First-principles data

cubic CaZrO3 (Pm-3m) by optB88-vdW (remark: doubtful: the result may have an error that comes from the set-up or the analysis; without LO-TO splitting) -> highest phonon wavenumber at q = 0 (without LO–TO splitting) 593 cm-1